Simulation summary

Ca-site Sr (Sr(Ca)) in tetragonal Ca2RuIr3Si4 in P-4m2 (1 in 8) was studied in PET-MAD-S 1.6 (machine-learned potential), where its energy of substitution equals 0.44 eV.
the (001) orthorhombic PbSnSe2 surface in Cmmm (15.1 Å film) was studied in HSE06 hybrid DFT, where its computed Eg (direct) equals 0.679 eV.
HfZrBiSb in P-3m1 was studied in r2SCAN+SOC, where its DOS near EF (about ±0.4 eV) equals 0.388 states/eV per atom.
orthorhombic HfPdSb in Pnma was studied in HSE06 hybrid DFT, where its DOS near EF (about ±0.4 eV) equals 0.314 states/eV per atom.
Neutral Mn on the vanadium site (Mn(V)) in monoclinic V2MnBr6 in C2/m (27-atom cell, from the pure elements) was studied in r2SCAN meta-GGA (remark: not the ground state; doubtful: it includes the strain energy of another functional's geometry), where its E_f equals 0.13 eV.
Within rev-vdW-DF2, the (11-20) surface of YScAl2N4 in R3m (7.8 Å film) (remark: doubtful: it includes the strain energy of another functional's geometry) is found to have a surface energy of 2.35 J/m2.
Within HSE06 hybrid DFT, trigonal SrAs2S6 in P-31m is found to have an E_f of -0.30 eV/atom.
O-site N (N(O)) (site 1 of 3) in orthorhombic Ba2Lu2O5 in Ima2 (1 in 20) was studied in WC, where its total spin moment per cell equals 0.989 μB and its largest on-site spin moment equals 0.721 μB.